Crystal  Theory  Remark  Energy in the hcp hollow less that in the fcc hollow [eV]
Cu adatom on pseudomorphic 2 ML Ru/Ir(111)  r2SCAN+rVV10  the added element's arrangement is assumed  -0.042
isolated Cu_ad on Ru(0001) (biaxial tension, ε = 1.5%)  r2SCAN+rVV10  the program warned about an electronic state  -0.060